Computed values

1. Y<sub>2</sub>O<sub>2</sub>S (space group C2/c, No. 15), lattice parameters set to Bi<sub>2</sub>O<sub>2</sub>S values: DFT-PBEsol static permittivity 41.6 [experiment: unstrained Y2O2S (P-3m1): static permittivity = 18 (approximate)]